* solid SnF4 (I4/mmm), etch reaction SnF4(s) + NH3(g) → SnF4(NH3)(g): HSE06-D3(BJ)//r2SCAN+rVV10 (remark: only r2SCAN+rVV10 has a lab check's verdict) energy change of the overall reaction per etched atom 0.47 eV
* fcc Cu(111) / about 10 Å of melt-quenched Ta / fcc Cu(111) junction, mean of 3 small samples, listed from the bottom up, close-packed rows parallel, the two leads aligned: DFT (r2SCAN) (remark: this method missed its lab check; a learned potential made the glass; the film is partly ordered) rigid work of separation at the weakest rigid cut 2.87 J/m², relaxed work of separation at the weakest rigid cut 2.61 J/m²
* gas-phase reaction PtCl2(cod) → PtCl2 + cod, cod: 1,5-cyclooctadiene: ωB97M(2)//PBE0-D3(BJ) (remark: not checked against measurements; spin-orbit coupling is treated only roughly) BDE_298 343.4 kJ/mol
* [Zn(OH)3(H2O)]⁻ in aqueous solution, singlet tetrahedral complex: ωB97M-V/SMD//B3LYP-D4 with 12 explicit outer waters average net IAO charge on all outer waters combined -0.45 e
* α-cristobalite SiO2(101) with 4.9 single silanols per nm², W atom (in C2H5F4W; bonded to 4 F and C, and to O of the surface) of the adsorbed product of the step O-WF5* + BEt3 → O-WEtF4* + BEt2F (earlier: WF6 binds at O-H and loses F as HF), coverage 0.61 per nm²: HSE06 ΔSCF on r2SCAN+rVV10 geometries (remark: its lab check passed, but had no case like this; its calibration, in a metal, may not carry over; the product may have lower forms; less sure, as electrons probably drifted into a level that the hole pulls down; functionals disagree widely; less sure for a transition metal in a compound) W 4f7/2 core-electron binding energy (CEBE) from the adsorbate-free substrate's vacuum level on a scale anchored to one measured line 43.59 eV
* dissociation of adsorbed CHCHC into adsorbed CHC and CH on the Si-terminated Mo3Si(110) surface: RPBE//rev-vdW-DF2 activation barrier relative to the adsorbed reactant 1.73 eV
* the product complex of the gas-phase reaction Al(CH3CH(CH3)O)(CH3)2 + Si(OH)(NH2)3 → Al(OSi(NH2)3)(CH3)2 + CH3CH(CH3)OH, singlet; second reactant: a molecular model of a silanol on nitride; surface modeled: silicon nitride: PBE0-D3(BJ)//ωB97X-D3(BJ) (remark: not checked against measurements) enthalpy relative to the separated reactants at 298 K -151.2 kJ/mol
* amorphous Ta50Si20N30 with one Ta atom replaced by Pd, averaged over sites: DFT (r2SCAN) (remark: a learned potential made the glass) Bader partial charge of palladium -0.59 e, volume of the Bader basin of Pd 17.8 Å^3, on-site magnetic moment of Pd 0.0 μ_B, distance between Pd and the closest atom 2.21 angstrom
* CH3C(C)NC(CH3)NC(CH2)CH2* → CH3C(N)NC(CH2)CH2* + CH3CC* on Cu(111): optB88-vdW//rev-vdW-DF2 (remark: not checked against measurements) reaction energy E_rxn, non-interacting separate adsorbates 0.19 eV
* interstitial In inside the layer of free-standing monolayer InSe: hybrid DFT (HSE06) (remark: the same atoms are lower as another defect; such values missed their lab check) (+1/0) thermodynamic transition level above the valence band edge 1.53 eV, (+1/0) thermodynamic transition level below the conduction band edge 0.74 eV, absolute (+1/0) transition level (vacuum level = 0) -4.90 eV, (0/-1) thermodynamic transition level above the valence band edge 2.01 eV, (0/-1) thermodynamic transition level below the conduction band edge 0.26 eV, absolute (0/-1) transition level (vacuum level = 0) -4.43 eV
* bare TiN(100), (1-ethyl-1,4-cyclohexadiene)(ethylbenzene)ruthenium adsorbed on a full inhibitor layer of butanethiol (bound by BuSH → C4H9S* + ½ H2; 5.6 per nm²), 1.78 nm² cell: r2SCAN+rVV10 (remark: not checked against measurements; the reference layer relaxed to a lower form) non-dissociative adsorption energy (negative if bound) -0.52 eV
* YF3(010), ligand transfer F* + SiHCl(CH3)2 → Cl* + SiHF(CH3)2, which hands Cl to a top Y atom (originally bonded to 8 F), 1.66 nm² cell: transition-state theory on ωB97M-V//r2SCAN+rVV10 (remark: r2SCAN+rVV10 missed its lab check on barriers) log10(rate/s⁻¹) per free site, from the gas at 1 Torr and 150 °C -2.3, log10(rate/s⁻¹) per free site, from the gas at 1 Torr and 250 °C -1.8, log10(rate/s⁻¹) per free site, from the gas at 1 Torr and 350 °C -1.5, log10 of the rate coefficient in s⁻¹ for crossing the activation barrier from the adsorbed state, 150 °C 2.9, log10 of the rate coefficient in s⁻¹ for crossing the activation barrier from the adsorbed state, 250 °C 4.6, log10 of the rate coefficient in s⁻¹ for crossing the activation barrier from the adsorbed state, 350 °C 5.8